Simulation summary

crystal	case	functional	remark	electron affinity (from the bulk band edge, mean of both faces) [eV]
free-standing Hf$_{0.5}$Zr$_{0.5}$O$_{2}$ slab (parent phase: monoclinic P21/c, orientation: (100), cation layers: 6)	ordering: alternating Hf/Zr planes, in-plane lattice: relaxed, areas: as cut, adsorbates: none	HSE06 on r²SCAN+rVV10 geometries	not checked against measurements; the k-mesh can miss a band edge	3.23